Calculated properties

crystal	symmetry	case	method	remark	result
1T'-tantalum ditelluride	-	-	r2SCAN+D3(BJ)	-	density of states within about 0.2 eV of the Fermi level 0.363 states/eV per atom
Pb2HgSn2Te5	P4mm	at 1 GPa	PBEsol	doubtful	density of states within about 0.2 eV of the Fermi level 0.311 states/eV per atom
tetragonal Zr₂PtAg	#123	-	PBEsol	-	density of states within about 0.2 eV of the Fermi level 1.000 states/eV per atom; mean Fermi velocity 3.800 10⁵ m/s
tetragonal TiW₂N₃	#139	-	PBE	-	density of states within about 0.2 eV of the Fermi level 0.527 states/eV per atom
monoclinic WPtSe₄	#10	-	PBE	-	density of states within about 0.2 eV of the Fermi level 0.510 states/eV per atom
AlB2-type tungsten diboride	#191	-	MS2	-	density of states within about 0.2 eV of the Fermi level 0.480 states/eV per atom
rhombohedral BaZrS₂	#166	+2.25% axial strain in the [11̄00] direction	PBE	-	density of states within about 0.2 eV of the Fermi level 0.510 states/eV per atom; mean Fermi velocity 3.685 10⁵ m/s; energy relative to the unstrained cell 2.186 meV/atom; uniaxial stress, positive in tension 1.452 GPa
hexagonal Sc₂Ta₂Al₃	#191	-	PBE	-	density of states within about 0.2 eV of the Fermi level 0.576 states/eV per atom